Calculated properties

With harmonic transition-state theory on r²SCAN+rVV10//rev-vdW-DF2, we obtain for the reaction MoCl5* → MoCl4* + Cl* on Mo(110) precovered with 5.3 CO per nm² (1.12 nm² cell) (remark: the same calculation in rev-vdW-DF2 missed its lab check on clean surfaces' barriers; any barrier to entering the layer is left out; may be too fast, as any rise to the separated fragments isn't counted) a log10 of the reaction probability per collision from the gas (300 °C, if the layer doesn't block it) of 0.0.